{"compound": "reaction Ti(Cp)* → Ti* + (Cp)* on N/Ti-terminated TiN(100)", "method": "rev-vdW-DF2", "remark": "this method missed its lab check; the saddle has no imaginary mode on a rigid slab", "activation barrier from the adsorbed reactant [eV]": 1.71}
{"compound": "S substituting for Al at the metastable form of the Σ5 (310)[001] symmetric tilt grain boundary in θ-CuAl2", "system": "one solute atom per 0.91 nm²", "method": "DFT (PBEsol)", "remark": "not checked against measurements", "Rice-Wang change in the work of separation per solute atom (negative if embrittling) (solute left where the cleavage finds it) [eV]": 0.19}
{"compound": "amorphous Si3N4 with 4.3 NH2 and 4.3 NH per nm²", "system": "reaction [C11H19O2]* + Ru(EtCp)2 → EtCp* + [C11H19O2]Ru(EtCp) (Ru(EtCp)2 = bis(ethylcyclopentadienyl)ruthenium) at a full inhibitor layer of 2,2,6,6-tetramethyl-3,5-heptanedione (enol) (bound by Hthd + NH2* → C11H19O2* + NH3; 1.7 per nm²), less one molecule per cell,, 1.16 nm² cell", "method": "HSE06-D3(BJ)//r2SCAN+rVV10", "remark": "not checked against measurements; from a constrained structure, not a true saddle; its edge-sharing tetrahedra may be unusually reactive; one patch of a glass that a learned potential made; the reference layer relaxed to a lower form; the slab has a lower form", "transition-state energy (relative to the separated reactants) [eV]": 6.70}
{"compound": "single Ir adatom at an A-type step on Ir(111) with Mn in every other edge site", "method": "RPBE", "remark": "the same calculation in r2SCAN+rVV10 missed its lab check on metal adatoms; the adatom is metastable, as it's lower once it enters or rearranges the surface; the added element's arrangement is assumed", "adsorption energy at the step's foot, from the free atom (negative if bound) [eV]": -6.080}
{"compound": "gas-phase reaction LaI3 + H2O → LaI2(OH) + HI", "method": "transition-state theory on CCSD(T)//PBE0-D3(BJ)", "remark": "not checked against measurements; the saddle lies below the separated products; the reactants first form a complex; the barrier from the reactants' complex may be much higher", "log10 of the rate per molecule in s⁻¹ under 100 Pa of the co-reactant (200 °C)": 3.8, "log10 of the rate per molecule in s⁻¹ under 100 Pa of the co-reactant (300 °C)": 4.3, "log10 of the rate per molecule in s⁻¹ under 100 Pa of the co-reactant (400 °C)": 4.2}
{"compound": "dissociation of TaO2I⁻ into TaO2 and I⁻ in the gas phase", "method": "ωB97M-V//ωB97X-D3(BJ)", "remark": "not checked against measurements", "dissociation energy at 0 K [eV]": 3.06}
{"compound": "rutile-type TiO2", "system": "(001) film clamped to the lattice of WO2, space group I-4, the ideal rutile cell's axes a ≤ b", "method": "PBEsol on r2SCAN+rVV10 geometries", "remark": "not checked against measurements", "mean Born effective charge of Ti along a [e]": 4.80, "mean Born effective charge of Ti along b [e]": 4.80, "mean Born effective charge of Ti along c [e]": 7.19, "mean Born effective charge of O along a [e]": -2.40, "mean Born effective charge of O along b [e]": -2.40, "mean Born effective charge of O along c [e]": -3.60}
{"compound": "In-Ga-Zn oxide (amorphous, 5:1:3 metal atomic ratio)", "system": "O atom (bonded to 3 In and 1 Zn; 2.71 Å from the defect) at interstitial H (charge -1; as H on metal; nearest metals Zn at 1.6 Å, Zn at 1.7 Å, Zn at 2.9 Å, In at 2.9 Å and Ga at 3.0 Å)", "method": "LAK on r2SCAN geometries", "remark": "such values missed their lab check; a learned potential made the glass; usually not the lowest form at this charge", "quadrupole coupling C_Q of ¹⁷O [MHz]": -1.30}
{"compound": "missing Si atom close to the Si4O5N2/Si(001) heterointerface", "system": "1.8 Å into the Si from interface 2, at a site bonded to 4 Si", "method": "hybrid DFT (HSE06)", "remark": "one site in one model; includes a wider rearrangement of the stack; not converged with the cell's size; this method missed its lab check", "transition level above valence band of Si (0/-1) [eV]": 0.86, "transition level below conduction band of Si (0/-1) [eV]": 0.26, "transition level above valence band of amorphous Si4O5N2 (0/-1) [eV]": 3.07, "transition level below conduction band of amorphous Si4O5N2 (0/-1) [eV]": 2.93}
{"compound": "wurtzite AlN", "space_group": "P6_3mc, hexagonal", "system": "Mg-vacancy pair (Mg_Al–V_N), charge +2, atom: Al with 4 N at 1.83 to 2.20 Å and 1 Al at 2.63 Å, 2.6 Å from the defect", "method": "r2SCAN ΔSCF", "remark": "such values missed their lab check, which had only other elements", "core-level Al 2p binding-energy shift (relative to the perfect crystal) [eV]": 1.39, "initial-state part of the Al 2p shift (relative to the perfect crystal) [eV]": 1.39, "final-state (screening) part of the Al 2p shift (relative to the perfect crystal) [eV]": 0.00}
{"compound": "gas-phase dissociative ionization e⁻ + GaMe(iBu) → Ga(iBu)⁺ + CH3 + 2 e⁻", "method": "r2SCAN-D4//ωB97X-D3(BJ)", "remark": "not checked against measurements", "thermochemical threshold energy at 0 K [eV]": 8.54}
{"compound": "the gas-phase dissociation RhHCl⁻ → RhCl + H⁻", "method": "ωB97M-V//ωB97X-D3(BJ)", "remark": "not checked against measurements", "dissociation energy at 0 K [eV]": 3.91}